Simulation summary

Mg4Te7O (R3, no. 146) was studied in DFT-PBEsol (remark: doubtful: the cell and its end members may not have kept one structure), where its ΔH_mix relative to MgO2 (Pa-3) and MgTe2 (Pa-3) equals 36.93 meV per atom.
ordered Mg0.5Zn0.5TlF3 (Fm-3m, no. 225) was studied in PET-MAD-S 1.6 (machine-learned potential), where its frequency of the lowest Γ-point optical mode (negative values denote imaginary frequencies) equals 64.56 cm^-1.
Within DFT (LDA), CsHBrI (Pm, no. 6) is found to have a mean electronic dielectric constant ε∞ of 2.813 and a direction-averaged n(0) of 1.677.
Within rMS-RPBEl, titanium(II) selenide (TiSe) (P63/mmc, no. 194) (uniaxial strain ε = +1% along [0001]) is found to have a D(E) averaged from about 0.2 eV below to about 0.2 eV above EF of 0.513 states/eV per atom, an average band velocity magnitude at EF of 2.522 10⁵ m/s, an E(ε) − E(0) of 0.975 meV per atom and a stress along the uniaxial loading direction (positive for tension) of 1.860 GPa.